[PBE] Ti5HfCN5 (Cm), +1% [100] uniaxial strain: volume = 10.2 Å3/atom
[PBEsol] In2GaSe2S, sheet, -0.75% uniaxial strain along a shortest lattice vector: E_vac − E_CBM = 4.42 eV
[r²SCAN] CdHgSeTe (P3m1), -2% biaxial strain in the (0001) plane: volume = 31.6 Å3/atom
[MACE-MPA-0+D3(BJ) (machine-learned potential)] Cu2InAlO4 (P-3m1), +1.2% uniaxial strain along [1-100]: volume = 12.0 Å3/atom
[optB88-vdW] paraguanajuatite (Bi2Se3), biaxial ε_∥ = +1%, (0001) plane: calculated smallest valence-to-conduction band gap at the same k-point = 0.225 eV; vs experimental value: unstrained Bi2Se3 (tetradymite, R-3m): band gap = 0.27 eV (298 K)
[PBEsol] TiSn2SiO8 (P-1): harmonic mean of the directional hole effective masses = 1.640 m_0, G_Hill = 113.3 GPa, VRH Young's modulus = 288.5 GPa, VRH Poisson's ratio = 0.274, longitudinal sound speed in the polycrystalline material = 7.928 km s⁻¹
[HSE06@PBE] LiAgAu2I8 (P-1) (remark: doubtful: the step to a band edge, which was taken from another method's bands, may not hold here): calculated smallest valence-to-conduction band gap at the same k-point = 1.034 eV
[PBE] CoPt3Si8 (Cmmm), +1.5% [001] uniaxial strain: largest Si–ligand distance in the first coordination shell = 2.975 Å, average transverse strain = -0.540 %